Relaxed structures from a DFT study of the etch step (*O)3SiF + HCl(g) → (*O)2SiClF + *OH (HCl breaking the Si-O back bond) on amorphous SiO2 with 4.1 F per nm²

They can include metastable forms, forms that only their symmetry keeps from distorting, and reference structures, such as a clean host or a free molecule. Many lattices were held, and may come from another functional. Learned potentials proposed many of the starting structures, and made any amorphous part.

A slab (1 Cl, 6 F, 7 H, 54 O and 29 Si atoms), relaxed in r2SCAN+rVV10 with the first 34 atoms held:
97
Lattice="12.0481 0 0 -0.1842 12.0409 0 0 0 25" pbc="T T F"
H 6.495 8.504 6
H 1.397 2.37 6.221
H 5.891 4.253 6.189
H 11.44 11.547 6.235
O 0.269 11.591 6.618
O 0.771 2.226 6.933
O 8.161 3.645 7.092
H 10.633 4.226 7.212
Si 6.606 3.958 7.436
Si 6.571 8.685 7.449
Si 0.771 0.764 7.654
O 7.192 10.182 7.744
H 2.94 4.14 7.884
Si 9.444 3.98 8.027
O 5.941 2.668 8.148
O 7.549 7.546 8.092
O 5.076 8.57 8.086
O 2.237 0.405 8.21
O 6.488 5.182 8.481
O 9.145 0.083 8.704
O 11.695 0.874 8.784
O 9.067 5.368 8.81
O 3.884 10.753 8.875
O 9.703 2.679 8.951
Si 7.654 6.183 8.968
Si 7.948 10.878 9.001
Si 3.326 0.06 9.347
Si 10.2 1.178 9.301
Si 4.285 9.267 9.312
O 8.806 9.659 9.647
O 2.968 8.441 9.835
O 6.863 11.426 10.101
O 5.329 9.28 10.562
O 2.308 11.819 10.685
Si 3.01 4.296 9.328
O 2.995 5.891 9.462
O 4.471 1.164 9.66
Si 5.355 2.518 9.66
O 4.384 3.754 9.986
O 1.806 3.577 10.142
O 7.313 6.446 10.524
Si 2.848 7.023 10.574
O 6.533 2.622 10.787
O 10.335 1.088 10.903
Si 9.187 9.476 11.222
O 1.405 6.8 11.285
O 11.732 3.269 11.533
O 10.667 10.016 11.498
O 4.135 7.033 11.569
Si 1.303 3.307 11.662
O 9.011 7.959 11.734
Si 7.101 11.486 11.709
O 9.046 3.177 11.761
Si 10.46 2.36 11.91
Si 4.974 8.39 11.919
Si 7.614 2.436 11.971
Si 7.666 7.079 11.961
Si 2.005 0.284 12.137
O 7.949 0.864 12.07
O 8.151 10.347 12.1
O 1.958 1.917 12.214
O 0.32 11.808 12.352
O 6.413 7.958 12.517
O 1.687 4.573 12.624
Si 1.177 6.115 12.744
O 5.845 11.348 12.727
Si 11.418 10.598 12.804
O 3.999 9.249 12.878
O 7.99 5.931 13.046
O 11.708 6.114 13.347
O 0.237 9.344 13.34
O 2.752 11.607 13.256
O 10.731 1.829 13.4
O 7.096 2.812 13.476
O 1.933 7.174 13.734
H 5.636 4.092 13.811
O 10.367 11.249 13.875
Cl 4.629 4.863 14.033
Si 3.362 10.272 13.961
Si 1.145 8.471 14.365
Si 5.901 11.372 14.37
Si 10.282 0.705 14.458
Si 8.552 5.69 14.527
F 9.192 4.245 14.579
O 8.756 1.056 14.85
Si 7.387 1.907 14.822
F 7.135 10.518 14.846
O 6.196 0.831 14.928
Si 11.311 6.492 14.893
O 9.717 6.726 14.939
O 2.277 9.493 14.885
O 4.55 10.737 14.942
O 0.076 7.806 15.399
F 7.399 5.776 15.575
F 11.157 0.853 15.753
F 11.692 5.285 15.825
F 7.297 2.875 16.046

A slab (1 Cl, 6 F, 7 H, 54 O and 29 Si atoms), relaxed in r2SCAN+rVV10 with the first 34 atoms held:
97
Lattice="12.0481 0 0 -0.1842 12.0409 0 0 0 25" pbc="T T F"
H 6.495 8.504 6
H 1.397 2.37 6.221
H 5.891 4.253 6.189
H 11.44 11.547 6.235
O 0.269 11.591 6.618
O 0.771 2.226 6.933
O 8.161 3.645 7.092
H 10.633 4.226 7.212
Si 6.606 3.958 7.436
Si 6.571 8.685 7.449
Si 0.771 0.764 7.654
O 7.192 10.182 7.744
H 2.94 4.14 7.884
Si 9.444 3.98 8.027
O 5.941 2.668 8.148
O 7.549 7.546 8.092
O 5.076 8.57 8.086
O 2.237 0.405 8.21
O 6.488 5.182 8.481
O 9.145 0.083 8.704
O 11.695 0.874 8.784
O 9.067 5.368 8.81
O 3.884 10.753 8.875
O 9.703 2.679 8.951
Si 7.654 6.183 8.968
Si 7.948 10.878 9.001
Si 3.326 0.06 9.347
Si 10.2 1.178 9.301
Si 4.285 9.267 9.312
O 8.806 9.659 9.647
O 2.968 8.441 9.835
O 6.863 11.426 10.101
O 5.329 9.28 10.562
O 2.308 11.819 10.685
Si 2.931 4.269 9.351
O 2.958 5.867 9.498
Si 5.335 2.522 9.637
O 4.48 1.149 9.658
O 4.301 3.701 10.005
O 1.698 3.578 10.181
O 7.359 6.489 10.523
O 6.583 2.68 10.645
Si 2.861 7.024 10.592
O 10.258 1.036 10.904
Si 9.29 9.547 11.196
O 1.452 6.8 11.361
O 10.846 9.898 11.376
O 4.163 7.035 11.573
Si 1.28 3.249 11.73
Si 7.169 11.553 11.71
O 11.72 3.055 11.811
O 9.007 8.076 11.782
O 9.035 3.132 11.876
Si 4.996 8.403 11.92
Si 10.363 2.193 12.044
Si 7.504 2.582 11.976
Si 7.707 7.132 11.959
O 8.443 10.628 12.044
Si 2.065 0.281 12.152
O 7.679 0.997 12.195
O 2.06 1.908 12.242
O 0.37 11.804 12.327
O 6.43 7.969 12.516
O 1.71 4.528 12.659
Si 11.655 10.424 12.669
Si 1.234 6.08 12.801
O 6.018 11.082 12.758
O 4.03 9.239 12.907
O 8.068 5.983 13.018
O 0.633 9.237 13.049
O 6.811 3.341 13.22
H 5.854 3.372 13.284
O 2.816 11.616 13.27
O 11.754 6.118 13.366
O 10.387 1.465 13.48
O 2.037 7.06 13.84
O 10.678 10.857 13.894
Si 3.446 10.3 13.988
Si 1.297 8.449 14.311
Si 6.157 10.971 14.381
Si 10.729 0.304 14.54
F 9.288 4.23 14.499
Si 8.61 5.651 14.484
F 7.028 9.712 14.756
Si 11.34 6.579 14.885
O 2.37 9.494 14.914
O 4.658 10.788 14.938
O 7.043 0.221 15.031
O 9.739 6.716 14.953
F 0.064 0.66 15.212
O 0.067 7.962 15.262
F 7.435 5.665 15.517
O 9.609 0.267 15.686
F 11.807 5.467 15.896
Si 8.115 0.539 16.2
Cl 7.87 2.429 16.824
F 7.661 11.607 17.406

A slab (1 Cl, 6 F, 7 H, 54 O and 29 Si atoms), relaxed in r2SCAN+rVV10 with the first 34 atoms held:
97
Lattice="12.0481 0 0 -0.1842 12.0409 0 0 0 25" pbc="T T F"
H 6.495 8.504 6
H 1.397 2.37 6.221
H 5.891 4.253 6.189
H 11.44 11.547 6.235
O 0.269 11.591 6.618
O 0.771 2.226 6.933
O 8.161 3.645 7.092
H 10.633 4.226 7.212
Si 6.606 3.958 7.436
Si 6.571 8.685 7.449
Si 0.771 0.764 7.654
O 7.192 10.182 7.744
H 2.94 4.14 7.884
Si 9.444 3.98 8.027
O 5.941 2.668 8.148
O 7.549 7.546 8.092
O 5.076 8.57 8.086
O 2.237 0.405 8.21
O 6.488 5.182 8.481
O 9.145 0.083 8.704
O 11.695 0.874 8.784
O 9.067 5.368 8.81
O 3.884 10.753 8.875
O 9.703 2.679 8.951
Si 7.654 6.183 8.968
Si 7.948 10.878 9.001
Si 3.326 0.06 9.347
Si 10.2 1.178 9.301
Si 4.285 9.267 9.312
O 8.806 9.659 9.647
O 2.968 8.441 9.835
O 6.863 11.426 10.101
O 5.329 9.28 10.562
O 2.308 11.819 10.685
Si 3.014 4.297 9.329
O 3.01 5.893 9.466
O 4.472 1.163 9.659
Si 5.36 2.515 9.662
O 4.384 3.749 9.99
O 1.805 3.588 10.145
O 7.304 6.457 10.518
Si 2.846 7.023 10.577
O 6.536 2.618 10.787
O 10.345 1.1 10.903
Si 9.179 9.478 11.224
O 1.399 6.795 11.28
O 11.734 3.286 11.546
O 10.658 10.022 11.499
O 4.124 7.035 11.588
Si 1.305 3.316 11.666
O 9.006 7.962 11.739
Si 7.103 11.497 11.708
O 9.044 3.188 11.754
Si 10.457 2.373 11.911
Si 4.969 8.397 11.921
Si 7.614 2.442 11.981
Si 7.662 7.08 11.957
Si 1.996 0.29 12.132
O 7.964 0.868 12.058
O 8.138 10.343 12.103
O 1.959 1.923 12.212
O 0.31 11.818 12.342
O 6.404 7.951 12.523
O 1.713 4.58 12.631
Si 1.175 6.118 12.745
O 5.842 11.37 12.725
Si 11.406 10.613 12.804
O 4 9.264 12.878
O 7.983 5.919 13.026
O 11.706 6.101 13.347
O 0.226 9.361 13.344
O 2.734 11.612 13.258
O 10.717 1.846 13.403
O 7.1 2.804 13.48
O 1.923 7.189 13.725
O 10.353 11.268 13.864
Si 3.346 10.279 13.961
Si 1.127 8.478 14.364
Si 5.88 11.393 14.365
Si 10.279 0.72 14.466
Si 8.529 5.68 14.514
F 9.164 4.236 14.593
Si 7.387 1.922 14.827
F 7.098 10.494 14.831
O 6.202 0.833 14.948
O 8.752 1.054 14.864
Si 11.292 6.488 14.889
O 9.696 6.715 14.922
O 2.267 9.494 14.885
O 4.532 10.755 14.94
O 0.064 7.799 15.39
F 7.349 5.792 15.531
F 11.177 0.879 15.742
F 11.668 5.283 15.826
F 7.301 2.875 16.063
H 8.579 9.964 16.092
Cl 9.558 9.89 16.917

A slab (1 Cl, 6 F, 7 H, 54 O and 29 Si atoms), relaxed in r2SCAN+rVV10 with the first 34 atoms held:
97
Lattice="12.0481 0 0 -0.1842 12.0409 0 0 0 25" pbc="T T F"
H 6.495 8.504 6
H 1.397 2.37 6.221
H 5.891 4.253 6.189
H 11.44 11.547 6.235
O 0.269 11.591 6.618
O 0.771 2.226 6.933
O 8.161 3.645 7.092
H 10.633 4.226 7.212
Si 6.606 3.958 7.436
Si 6.571 8.685 7.449
Si 0.771 0.764 7.654
O 7.192 10.182 7.744
H 2.94 4.14 7.884
Si 9.444 3.98 8.027
O 5.941 2.668 8.148
O 7.549 7.546 8.092
O 5.076 8.57 8.086
O 2.237 0.405 8.21
O 6.488 5.182 8.481
O 9.145 0.083 8.704
O 11.695 0.874 8.784
O 9.067 5.368 8.81
O 3.884 10.753 8.875
O 9.703 2.679 8.951
Si 7.654 6.183 8.968
Si 7.948 10.878 9.001
Si 3.326 0.06 9.347
Si 10.2 1.178 9.301
Si 4.285 9.267 9.312
O 8.806 9.659 9.647
O 2.968 8.441 9.835
O 6.863 11.426 10.101
O 5.329 9.28 10.562
O 2.308 11.819 10.685
Si 3.013 4.297 9.329
O 3.007 5.892 9.466
O 4.471 1.164 9.659
Si 5.36 2.516 9.661
O 4.383 3.749 9.99
O 1.805 3.586 10.145
O 7.308 6.457 10.519
Si 2.849 7.023 10.577
O 6.541 2.623 10.778
O 10.349 1.101 10.903
Si 9.182 9.481 11.223
O 1.404 6.796 11.284
O 10.662 10.025 11.494
O 11.738 3.287 11.551
O 4.129 7.034 11.586
Si 1.309 3.314 11.667
O 9.01 7.964 11.736
Si 7.102 11.497 11.711
O 9.048 3.187 11.761
Si 10.461 2.373 11.911
Si 4.972 8.397 11.921
Si 7.612 2.445 11.977
Si 7.666 7.083 11.957
Si 2.003 0.288 12.136
O 7.963 0.871 12.051
O 8.146 10.349 12.101
O 1.963 1.922 12.215
O 0.316 11.818 12.35
O 6.408 7.953 12.521
O 1.718 4.577 12.632
Si 1.18 6.116 12.746
O 5.849 11.365 12.733
Si 11.413 10.608 12.799
O 3.997 9.26 12.874
O 7.99 5.924 13.027
O 11.71 6.099 13.346
O 0.233 9.354 13.335
O 2.744 11.613 13.26
O 10.733 1.836 13.401
O 7.085 2.813 13.467
O 1.927 7.183 13.731
O 10.36 11.255 13.87
Si 3.358 10.279 13.963
Si 10.251 0.71 14.441
Si 1.135 8.477 14.36
Si 5.898 11.39 14.379
Si 8.532 5.679 14.514
F 9.172 4.236 14.581
O 8.733 1.067 14.828
Si 7.363 1.931 14.816
O 6.178 0.846 14.939
Si 11.299 6.487 14.887
O 9.703 6.709 14.93
O 2.269 9.496 14.882
F 7.131 10.535 14.854
O 4.547 10.742 14.942
O 0.061 7.807 15.385
F 7.354 5.786 15.533
F 11.12 0.853 15.755
F 11.687 5.287 15.827
F 7.292 2.895 16.044
H 10.044 0.849 17.637
Cl 8.966 0.667 18.304

A slab (1 Cl, 6 F, 7 H, 54 O and 29 Si atoms), relaxed in r2SCAN+rVV10 with the first 34 atoms held:
97
Lattice="12.0481 0 0 -0.1842 12.0409 0 0 0 25" pbc="T T F"
H 6.495 8.504 6
H 1.397 2.37 6.221
H 5.891 4.253 6.189
H 11.44 11.547 6.235
O 0.269 11.591 6.618
O 0.771 2.226 6.933
O 8.161 3.645 7.092
H 10.633 4.226 7.212
Si 6.606 3.958 7.436
Si 6.571 8.685 7.449
Si 0.771 0.764 7.654
O 7.192 10.182 7.744
H 2.94 4.14 7.884
Si 9.444 3.98 8.027
O 5.941 2.668 8.148
O 7.549 7.546 8.092
O 5.076 8.57 8.086
O 2.237 0.405 8.21
O 6.488 5.182 8.481
O 9.145 0.083 8.704
O 11.695 0.874 8.784
O 9.067 5.368 8.81
O 3.884 10.753 8.875
O 9.703 2.679 8.951
Si 7.654 6.183 8.968
Si 7.948 10.878 9.001
Si 3.326 0.06 9.347
Si 10.2 1.178 9.301
Si 4.285 9.267 9.312
O 8.806 9.659 9.647
O 2.968 8.441 9.835
O 6.863 11.426 10.101
O 5.329 9.28 10.562
O 2.308 11.819 10.685
Si 3.012 4.297 9.329
O 3.005 5.893 9.469
O 4.471 1.163 9.66
Si 5.359 2.516 9.663
O 4.383 3.75 9.989
O 1.804 3.588 10.145
O 7.304 6.457 10.518
Si 2.844 7.024 10.579
O 6.533 2.619 10.791
O 10.344 1.098 10.902
Si 9.181 9.479 11.223
O 1.399 6.798 11.286
O 11.734 3.283 11.547
O 10.659 10.024 11.498
O 4.124 7.036 11.589
Si 1.304 3.316 11.666
O 9.007 7.962 11.736
Si 7.104 11.496 11.708
O 9.043 3.186 11.753
Si 10.456 2.371 11.91
Si 4.969 8.397 11.921
Si 7.614 2.442 11.983
Si 7.663 7.081 11.956
Si 1.998 0.292 12.132
O 7.961 0.867 12.059
O 8.14 10.343 12.103
O 1.961 1.924 12.213
O 0.312 11.82 12.341
O 6.405 7.952 12.522
O 1.71 4.58 12.632
Si 1.174 6.118 12.749
O 5.845 11.364 12.727
Si 11.412 10.611 12.802
O 4 9.264 12.879
O 7.984 5.921 13.025
O 0.236 9.358 13.331
O 2.737 11.615 13.258
O 10.716 1.84 13.401
O 11.705 6.103 13.351
O 7.108 2.802 13.485
O 1.923 7.185 13.733
O 10.366 11.262 13.872
Si 3.346 10.281 13.961
Si 1.129 8.479 14.362
Si 5.881 11.388 14.367
Si 10.287 0.715 14.468
Si 8.529 5.682 14.513
F 9.174 4.242 14.591
Si 7.396 1.915 14.828
F 7.096 10.49 14.843
O 6.207 0.83 14.946
O 8.757 1.043 14.865
Si 11.288 6.496 14.891
O 9.691 6.724 14.924
O 2.266 9.497 14.886
O 4.532 10.755 14.942
O 0.056 7.812 15.387
F 7.347 5.783 15.528
F 11.193 0.893 15.737
F 11.664 5.296 15.834
F 7.313 2.865 16.067
H 8.494 10.134 16.287
Cl 9.522 10.178 17.052

A slab (1 Cl, 6 F, 7 H, 54 O and 29 Si atoms), relaxed in r2SCAN+rVV10 with the first 34 atoms held:
97
Lattice="12.0481 0 0 -0.1842 12.0409 0 0 0 25" pbc="T T F"
H 6.495 8.504 6
H 1.397 2.37 6.221
H 5.891 4.253 6.189
H 11.44 11.547 6.235
O 0.269 11.591 6.618
O 0.771 2.226 6.933
O 8.161 3.645 7.092
H 10.633 4.226 7.212
Si 6.606 3.958 7.436
Si 6.571 8.685 7.449
Si 0.771 0.764 7.654
O 7.192 10.182 7.744
H 2.94 4.14 7.884
Si 9.444 3.98 8.027
O 5.941 2.668 8.148
O 7.549 7.546 8.092
O 5.076 8.57 8.086
O 2.237 0.405 8.21
O 6.488 5.182 8.481
O 9.145 0.083 8.704
O 11.695 0.874 8.784
O 9.067 5.368 8.81
O 3.884 10.753 8.875
O 9.703 2.679 8.951
Si 7.654 6.183 8.968
Si 7.948 10.878 9.001
Si 3.326 0.06 9.347
Si 10.2 1.178 9.301
Si 4.285 9.267 9.312
O 8.806 9.659 9.647
O 2.968 8.441 9.835
O 6.863 11.426 10.101
O 5.329 9.28 10.562
O 2.308 11.819 10.685
Si 3.014 4.298 9.329
O 3.007 5.894 9.464
O 4.471 1.164 9.659
Si 5.359 2.516 9.661
O 4.384 3.75 9.988
O 1.805 3.592 10.148
O 7.309 6.455 10.52
Si 2.849 7.023 10.577
O 6.539 2.62 10.781
O 10.35 1.099 10.903
Si 9.183 9.483 11.223
O 1.405 6.793 11.287
O 10.661 10.028 11.497
O 11.741 3.285 11.554
O 4.129 7.035 11.584
O 9.051 3.189 11.745
Si 1.311 3.316 11.669
O 9.011 7.964 11.736
Si 7.104 11.497 11.709
Si 10.462 2.372 11.91
Si 4.971 8.396 11.921
Si 7.619 2.445 11.971
Si 7.665 7.085 11.955
Si 2.004 0.292 12.135
O 7.967 0.87 12.053
O 8.142 10.345 12.101
O 1.968 1.925 12.214
O 0.316 11.823 12.35
O 6.408 7.953 12.523
O 1.718 4.579 12.637
O 5.847 11.371 12.728
Si 1.187 6.119 12.752
Si 11.411 10.615 12.802
O 4.001 9.263 12.876
O 7.995 5.928 13.03
O 0.231 9.362 13.338
O 2.747 11.617 13.257
O 10.716 1.84 13.404
O 11.717 6.099 13.36
O 7.117 2.815 13.469
O 1.927 7.195 13.732
O 10.357 11.261 13.871
Si 3.36 10.284 13.961
Cl 4.432 4.718 14.386
Si 1.137 8.488 14.362
Si 5.898 11.392 14.372
Si 10.266 0.715 14.46
Si 8.564 5.674 14.501
F 9.206 4.235 14.572
Si 7.378 1.925 14.811
F 7.128 10.531 14.844
O 6.188 0.847 14.937
O 8.743 1.059 14.859
Si 11.312 6.497 14.899
O 9.712 6.715 14.938
O 2.271 9.507 14.884
O 4.548 10.75 14.941
H 5.452 4.966 15.123
O 0.065 7.821 15.392
F 7.383 5.753 15.536
F 11.147 0.857 15.753
F 11.691 5.306 15.852
F 7.294 2.896 16.038

A slab (1 Cl, 6 F, 7 H, 54 O and 29 Si atoms), relaxed in r2SCAN+rVV10 with the first 34 atoms held:
97
Lattice="12.0481 0 0 -0.1842 12.0409 0 0 0 25" pbc="T T F"
H 6.495 8.504 6
H 1.397 2.37 6.221
H 5.891 4.253 6.189
H 11.44 11.547 6.235
O 0.269 11.591 6.618
O 0.771 2.226 6.933
O 8.161 3.645 7.092
H 10.633 4.226 7.212
Si 6.606 3.958 7.436
Si 6.571 8.685 7.449
Si 0.771 0.764 7.654
O 7.192 10.182 7.744
H 2.94 4.14 7.884
Si 9.444 3.98 8.027
O 5.941 2.668 8.148
O 7.549 7.546 8.092
O 5.076 8.57 8.086
O 2.237 0.405 8.21
O 6.488 5.182 8.481
O 9.145 0.083 8.704
O 11.695 0.874 8.784
O 9.067 5.368 8.81
O 3.884 10.753 8.875
O 9.703 2.679 8.951
Si 7.654 6.183 8.968
Si 7.948 10.878 9.001
Si 3.326 0.06 9.347
Si 10.2 1.178 9.301
Si 4.285 9.267 9.312
O 8.806 9.659 9.647
O 2.968 8.441 9.835
O 6.863 11.426 10.101
O 5.329 9.28 10.562
O 2.308 11.819 10.685
Si 2.956 4.269 9.35
O 2.984 5.867 9.494
Si 5.346 2.513 9.641
O 4.484 1.146 9.659
O 4.326 3.703 10.007
O 1.719 3.58 10.17
O 7.331 6.465 10.526
O 6.613 2.637 10.642
Si 2.866 7.022 10.588
O 10.257 1.05 10.906
Si 9.236 9.512 11.211
O 1.448 6.796 11.341
O 10.773 9.906 11.422
O 4.162 7.039 11.577
Si 1.271 3.255 11.71
Si 7.135 11.543 11.707
O 11.704 3.105 11.756
O 8.998 8.019 11.762
O 9.039 3.156 11.895
Si 4.987 8.408 11.924
Si 10.38 2.213 12.039
Si 7.539 2.537 11.964
Si 7.677 7.109 11.958
Si 2.029 0.271 12.142
O 8.3 10.504 12.082
O 7.787 0.96 12.19
O 1.988 1.891 12.221
O 0.342 11.775 12.3
O 6.427 7.989 12.524
O 1.701 4.527 12.648
Si 11.604 10.431 12.701
O 5.879 11.269 12.707
Si 1.226 6.075 12.78
O 4.022 9.249 12.903
O 8.004 5.973 13.052
O 0.566 9.229 13.091
O 6.734 3.174 13.214
O 11.742 6.118 13.341
O 2.77 11.601 13.269
O 10.445 1.515 13.48
F 4.259 2.599 13.617
O 2.027 7.057 13.816
O 10.641 10.904 13.916
Si 3.408 10.287 13.983
Si 5.685 2.603 14.293
Si 1.274 8.428 14.318
Si 5.879 11.569 14.312
Si 10.727 0.358 14.578
Si 8.423 5.902 14.6
O 6.063 1.086 14.679
Si 11.32 6.558 14.859
O 9.732 6.787 14.913
O 2.356 9.468 14.916
O 4.605 10.818 14.933
F 8.717 4.405 14.972
F 7.189 10.951 14.955
F 0.087 0.696 15.211
O 0.08 7.903 15.293
F 7.261 6.449 15.497
O 9.635 0.386 15.748
H 8.692 11.839 15.679
F 11.709 5.395 15.845
Cl 5.615 3.743 15.93

A slab (1 Cl, 6 F, 7 H, 54 O and 29 Si atoms), relaxed in r2SCAN+rVV10 with the first 34 atoms held:
97
Lattice="12.0481 0 0 -0.1842 12.0409 0 0 0 25" pbc="T T F"
H 6.495 8.504 6
H 1.397 2.37 6.221
H 5.891 4.253 6.189
H 11.44 11.547 6.235
O 0.269 11.591 6.618
O 0.771 2.226 6.933
O 8.161 3.645 7.092
H 10.633 4.226 7.212
Si 6.606 3.958 7.436
Si 6.571 8.685 7.449
Si 0.771 0.764 7.654
O 7.192 10.182 7.744
H 2.94 4.14 7.884
Si 9.444 3.98 8.027
O 5.941 2.668 8.148
O 7.549 7.546 8.092
O 5.076 8.57 8.086
O 2.237 0.405 8.21
O 6.488 5.182 8.481
O 9.145 0.083 8.704
O 11.695 0.874 8.784
O 9.067 5.368 8.81
O 3.884 10.753 8.875
O 9.703 2.679 8.951
Si 7.654 6.183 8.968
Si 7.948 10.878 9.001
Si 3.326 0.06 9.347
Si 10.2 1.178 9.301
Si 4.285 9.267 9.312
O 8.806 9.659 9.647
O 2.968 8.441 9.835
O 6.863 11.426 10.101
O 5.329 9.28 10.562
O 2.308 11.819 10.685
Si 2.936 4.268 9.351
O 2.955 5.867 9.5
Si 5.34 2.522 9.643
O 4.481 1.149 9.659
O 4.305 3.703 10
O 1.7 3.578 10.181
O 7.358 6.478 10.526
O 6.596 2.678 10.643
Si 2.858 7.024 10.592
O 10.254 1.041 10.906
Si 9.291 9.539 11.193
O 1.445 6.806 11.36
O 10.848 9.885 11.38
O 4.156 7.041 11.577
Si 1.275 3.251 11.727
Si 7.175 11.546 11.708
O 11.712 3.061 11.805
O 9.007 8.066 11.772
O 9.028 3.139 11.919
Si 4.986 8.407 11.92
Si 10.36 2.196 12.045
Si 7.491 2.566 11.985
Si 7.694 7.14 11.951
O 8.44 10.609 12.048
Si 2.061 0.283 12.15
O 7.718 0.983 12.182
O 2.042 1.906 12.241
O 0.368 11.794 12.323
O 6.425 7.984 12.51
O 1.692 4.53 12.66
Si 11.656 10.417 12.671
Si 1.231 6.082 12.798
O 6.02 11.09 12.757
O 4.028 9.25 12.908
O 8.049 6.021 13.053
O 0.627 9.231 13.068
O 6.645 3.24 13.177
O 2.806 11.617 13.274
O 11.748 6.131 13.368
O 10.395 1.476 13.489
O 2.042 7.057 13.837
O 10.675 10.858 13.893
H 7.08 3.321 14.033
Si 3.446 10.309 13.991
Si 1.31 8.445 14.32
Si 6.161 10.955 14.375
Si 10.753 0.307 14.537
Si 8.44 5.932 14.599
F 7.009 9.674 14.738
F 8.708 4.405 14.911
Si 11.341 6.588 14.885
O 2.381 9.493 14.921
O 4.661 10.8 14.937
O 7.093 0.172 15.044
O 9.748 6.791 14.965
F 0.099 0.656 15.189
O 0.095 7.947 15.287
F 7.256 6.392 15.512
O 9.656 0.281 15.708
F 11.746 5.443 15.886
Si 8.153 0.425 16.237
Cl 7.822 2.25 17.009
F 7.743 11.394 17.365

A slab (1 Cl, 6 F, 7 H, 54 O and 29 Si atoms), relaxed in r2SCAN+rVV10 with the first 34 atoms held:
97
Lattice="12.0481 0 0 -0.1842 12.0409 0 0 0 25" pbc="T T F"
H 6.495 8.504 6
H 1.397 2.37 6.221
H 5.891 4.253 6.189
H 11.44 11.547 6.235
O 0.269 11.591 6.618
O 0.771 2.226 6.933
O 8.161 3.645 7.092
H 10.633 4.226 7.212
Si 6.606 3.958 7.436
Si 6.571 8.685 7.449
Si 0.771 0.764 7.654
O 7.192 10.182 7.744
H 2.94 4.14 7.884
Si 9.444 3.98 8.027
O 5.941 2.668 8.148
O 7.549 7.546 8.092
O 5.076 8.57 8.086
O 2.237 0.405 8.21
O 6.488 5.182 8.481
O 9.145 0.083 8.704
O 11.695 0.874 8.784
O 9.067 5.368 8.81
O 3.884 10.753 8.875
O 9.703 2.679 8.951
Si 7.654 6.183 8.968
Si 7.948 10.878 9.001
Si 3.326 0.06 9.347
Si 10.2 1.178 9.301
Si 4.285 9.267 9.312
O 8.806 9.659 9.647
O 2.968 8.441 9.835
O 6.863 11.426 10.101
O 5.329 9.28 10.562
O 2.308 11.819 10.685
Si 2.952 4.273 9.349
O 2.984 5.87 9.498
Si 5.342 2.516 9.641
O 4.484 1.147 9.657
O 4.32 3.704 10.005
O 1.714 3.586 10.168
O 7.329 6.462 10.526
Si 2.865 7.025 10.591
O 6.599 2.651 10.653
O 10.265 1.061 10.906
Si 9.24 9.505 11.209
O 1.446 6.802 11.342
O 10.778 9.898 11.424
O 4.158 7.046 11.585
Si 1.268 3.263 11.708
Si 7.141 11.533 11.707
O 11.699 3.126 11.753
O 9.002 8.01 11.757
O 9.026 3.169 11.889
Si 4.989 8.413 11.929
Si 10.374 2.235 12.028
Si 7.534 2.527 11.964
Si 7.677 7.107 11.958
Si 2.023 0.275 12.141
O 8.309 10.497 12.077
O 7.809 0.954 12.158
O 1.983 1.897 12.219
O 0.332 11.783 12.29
O 6.429 7.985 12.524
O 1.701 4.533 12.648
Si 11.601 10.436 12.701
O 5.9 11.262 12.721
Si 1.226 6.082 12.781
O 4.034 9.259 12.913
O 8.003 5.967 13.051
O 0.566 9.241 13.102
O 6.738 3.11 13.248
O 11.742 6.123 13.344
O 2.753 11.598 13.267
O 10.436 1.553 13.481
F 4.339 2.297 13.719
O 2.026 7.064 13.818
O 10.633 10.919 13.912
Si 3.415 10.303 13.988
Si 1.28 8.438 14.323
Si 5.965 11.463 14.348
Si 5.777 2.442 14.357
Si 10.751 0.376 14.547
Si 8.437 5.875 14.592
O 6.306 0.974 14.76
F 8.773 4.374 14.934
Si 11.322 6.565 14.861
O 9.731 6.779 14.918
O 2.365 9.473 14.92
F 7.189 10.676 14.928
O 4.601 10.849 14.938
F 0.145 0.689 15.127
O 0.083 7.908 15.296
F 7.268 6.354 15.517
O 9.644 0.358 15.71
F 11.712 5.4 15.848
H 9.293 1.196 16.02
Cl 5.66 3.602 15.983
